Calculated properties

[RPBE-D3(0) on r2SCAN+rVV10 geometries] one Br atom on free-standing graphene with a four-atom hole (one C and its three neighbours) whose 6 rim atoms each carry one H, at the transition state for passing through: total m_spin = 1 μB
[CCSD(T)//ωB97X-D3(BJ)] F atom loss from gaseous CrOF4 to form CrOF3 (remark: not checked against measurements; some of this molecule's thresholds have a large triples correction): bond dissociation energy at 0 K = 1.85 eV